compound; space group; case; method; remark; result
clean Ge(100)-p(2×2) surface with asymmetric dimers; -; "Cl atom (in Cl2HSi; bonded to Si; one of 2 alike) of reacted SiHCl3 (split into Cl2HSi (on Ge) and Cl (on Ge)), θ = 0.78 nm⁻²"; PBEsol ΔSCF on r²SCAN+rVV10 geometries; "not checked against measurements; other products may be lower"; core-level Cl 2p3/2 binding-energy shift (relative to Cl bonded to Si in gaseous SiHCl3) -2.18 eV
Mo(110) with 0.9 Br/nm² on the terrace; -; etch step *MoBr2 + *Br → MoBr3(g) (the Mo is an adatom, and takes Br from the terrace), cell area 1.12 nm²; rev-vdW-DF2//r²SCAN+rVV10; "not checked against measurements; a higher saddle may lie on the way; other bonds change too; the open-shell product is less sure; the saddle may be that of another motion"; overall barrier (largest rise from any state to a later one, desorption included) 6.49 eV
amorphous In-Ga-Zn oxide (In:Ga:Zn = 5:1:6); -; "In atom (neighbours O at 2.05, 2.14, 2.26 and 2.33 Å; nearest metal Zn at 2.76 Å; 2.83 Å from the defect) with the most spin in its sphere at an O vacancy holding one H (charge 0; as H on metal; the missing O was bonded to 3 In and 1 Zn; nearest metals Zn at 1.9 Å, In at 2.5 Å, Zn at 2.6 Å, In at 2.6 Å and In at 2.8 Å)"; r²SCAN; "not checked against measurements; a learned potential made the glass; the structure isn't a minimum in HSE06; it may ionize in a larger cell; this method's Ga and In couplings were 30 to 70% too small in two measured radicals; the isotropic part lacks core polarization; this form is never the stable one in HSE06"; "isotropic ¹¹⁵In hyperfine coupling 2827 MHz; principal ¹¹⁵In hyperfine value (smallest in size) 2785 MHz; principal ¹¹⁵In hyperfine value (middle in size) 2786 MHz; principal ¹¹⁵In hyperfine value (largest in size) 2909 MHz"
polar orthorhombic (Pca21) ZrO2 with Gd on 6.25% of the cation sites and compensating vacancies on 1.56% of the O sites; -; (001) film at -2% biaxial strain, one quasi-random Zr30Gd2O63 cell, uniform polarization reversal through the tetragonal structure; GGA-PBEsol; "the same calculation in r2SCAN+rVV10 missed its lab check; real films switch at far lower fields"; "intrinsic coercive field from the path's steepest slope (forward) 8.7 MV/cm; intrinsic coercive field from the path's steepest slope (backward) 7.0 MV/cm"
OH-terminated amorphous SiO₂ (4.1 OH nm⁻²); -; "reaction Mo(CO)6 → Mo(CO)5* + CO at a full inhibitor layer of trimethoxy(phenyl)silane (bound by SiPh(OMe)3 + H* → SiC8H11O2* + CH4O; 2.1 per nm²), less one molecule per cell,, at a gas pressure of 10 Pa, in a 1.45 nm² simulation cell"; transition-state theory on r²SCAN+rVV10; "not checked against measurements; one patch of a glass that a learned potential made; the reference layer relaxed to a lower form; the slab has a lower form; with estimated vibrations"; "Arrhenius activation energy of the reaction from the adsorbed state (250 °C) 1.24 eV; log10 of the prefactor of the reaction from the adsorbed state in s⁻¹ (250 °C) 12.2; log10 of the rate constant of the reaction from the adsorbed state in s⁻¹ (250 °C) 0.3; log10 of the reverse rate constant in s⁻¹ (250 °C) 8.1; log10 of the reaction probability per collision (250 °C) -10.2"
monoclinic HfO2; P21/c; La on Hf's site next to interstitial H, net spin 0 μB at charge 0 and 1 μB at charge -1; HSE06 + one-dimensional multiphonon theory; "one charge is never the lowest (negative U); from an extrapolated curve; such values missed their lab check badly, and real capture can be far faster"; "direct multiphonon capture cross-section at 300 K (electron capture at charge 0) 6.2e-16 cm²; direct multiphonon capture cross-section at 150 K (electron capture at charge 0) 9.8e-17 cm²; direct multiphonon capture cross-section at 450 K (electron capture at charge 0) 1.6e-15 cm²; direct multiphonon capture coefficient at 300 K (electron capture at charge 0) 5.8e-09 cm³/s; activation energy of the capture cross-section near 300 K (electron capture at charge 0) 0.07 eV"
one Bi atom on substrate-free monolayer 1H-WS₂ with one vacant W site; -; -; rev-vdW-DF2 on r²SCAN+rVV10 geometries; "not checked against measurements; leaving the opening costs more"; barrier to pass through the sheet from its deepest site 2.05 eV
layered hexagonal (held flat) Ga0.75Sc0.25N with La on 16.7% of the cation sites; -; stress-free, one quasi-random Ga28Sc12La8N48 cell; HSE06 on r²SCAN+rVV10 geometries; not checked against measurements; energy relative to the wurtzite phase 218.9 meV per formula unit
GaAs; -; S substitutional on As (SAs), q = +1, no scattering by free electrons or holes; r²SCAN + T-matrix and Boltzmann transport; "this method missed its lab check on dopants that give free carriers; the defect's scattering is probably a little low"; "lattice thermal conductivity at 300 K (1e17 defects/cm³) 42.6 W/(m K); lattice thermal conductivity at 300 K (1e18 defects/cm³) 42.5 W/(m K); lattice thermal conductivity at 300 K (1e19 defects/cm³) 41.8 W/(m K); lattice thermal conductivity at 300 K (1e20 defects/cm³) 36.3 W/(m K); lattice thermal conductivity at 300 K (1e21 defects/cm³) 20.8 W/(m K)"
SiN:H (amorphous, H content 20 at.%, model Si₄₄N₆₂H₂₆); -; reaction Si-N + HBr → Si-Br + H-N of one molecule with one Si-N bond, at one 1.79 Å bond picked for a low product and as typical, with the attacked Si bonded to 1 H and 3 N, and the leaving N to 1 H and 2 Si at angles of 109° and 136° to the bond, in the product; r²SCAN+rVV10; "the glass is a bond-switching model; the molecule falls apart with no barrier"; "Bader charge of the attacked Si 2.88 e; Bader charge of the leaving N -1.58 e; Bader charge of the molecule's Br -0.70 e; Bader charge of the transferred H 0.44 e"
a-SiBCN containing 8 at.% H (Si₂₈B₂₄N₅₄C₈H₁₀ cell); -; reaction Si-C + HF → Si-F + H-C of one molecule with one Si-C bond, one bond chosen for a low TS, 1.98 Å long, coordination 3 N + 1 C at the attacked Si and 1 B + 3 Si at the leaving C, angles to the bond at that C 97°, 102°, 136°; r²SCAN+rVV10; "this method missed its lab check on reaction energies; the glass is a bond-switching model; other bonds change too; this glass's gap and easiest reactions may be those of defects; the molecule splits at another bond first"; "free energy of reaction (each gas at 1 bar, 25 °C) 1.68 eV; free energy of reaction (each gas at 1 bar, 400 °C) 2.31 eV; free energy of reaction (each gas at 1 bar, 900 °C) 3.15 eV"
CH₂NH* dissociation to CH₂N* + H* at the (111) surface of nickel; -; -; harmonic transition-state theory on rev-vdW-DF2; this method missed its lab check on barriers; "log10 of the forward rate constant in s⁻¹ (200 °C) 7.0; log10 of the forward rate constant in s⁻¹ (300 °C) 8.1; log10 of the forward rate constant in s⁻¹ (400 °C) 8.9; log10 of the backward rate constant in s⁻¹ (300 °C, per site at unit coverages) 2.8; log10 of the reaction probability per collision from the gas (300 °C) 0.0"